First-principles data

* Pt3In0.5Zr0.5 [Pm-3m], random mixed crystal: DFT-r2SCAN average volume per atom 16.2 Å³/atom
* AgAsIn2Te2 [I-4m2], (116) facet, AgAsIn2Te2 termination above AgAsIn2Te2, from the bulk band edges: DFT-HSE06 VBM depth below vacuum 5.26 eV
* BaSi0.875Ge0.125O3 [P212121], random alloy: DFT-r2SCAN formation energy -3.13 eV per atom
* Zr3P [P42/n], (110) surface, ending in 2 Zr over ZrP: DFT-r2SCAN out-of-plane displacement of outer zirconium atoms (positive away from the slab centre) -0.18 Å
* Mg2TaN3 [C2/m], N vacancy, site 8j at 0.25 0.17 0.27, in the growth that favours it most: r2SCAN with HSE06 band edges (remark: further charges may be stable) defect formation energy with EF halfway between the VBM and CBM -0.62 eV
* Pd3Se8Ta2 [Pbam], Er on the Pd site, Wyckoff position 4g (0.14, 0.28, 0), chemical potential limit giving the lowest defect formation energy: r2SCAN with HSE06 band edges charge-state +1 formation energy (EF at the VB maximum) 1.02 eV, charge-state 0 formation energy (EF at the VB maximum) 1.85 eV
* Cu10Hg3S20Sn5Zn2 [C2], (11-4) facet, Hg3Zn2Sn5S10 termination above Cu10S10, from the bulk band edges: DFT-r2SCAN VBM depth below vacuum 5.20 eV
* low quartz (silicon(IV) oxide), complex of As on the Si site and C on the O site: PBE0 (remark: As_Si–C_O(+4) may not be converged; As_Si–C_O can rearrange into a lower defect; the host may rearrange around As_Si–C_O(+2); the host may rearrange around As_Si–C_O(+4)) (+4/+2) transition level above the valence band 0.94 eV